[LAK on r2SCAN geometries] a-InGaZnO₄ cooled at a rate of 3 × 10¹² K/s, O atom (bonded to 1 In, 1 Ga and 1 Zn; 3.90 Å from the defect) at interstitial H (charge -1; as H on metal; nearest metals In at 1.8 Å, Zn at 1.9 Å, Zn at 2.1 Å, Zn at 2.3 Å and In at 3.2 Å) (remark: such values missed their lab check; a learned potential made the glass; usually not the lowest form at this charge; includes a lasting rearrangement of the glass): oxygen-17 quadrupolar coupling C_Q = 4.73 MHz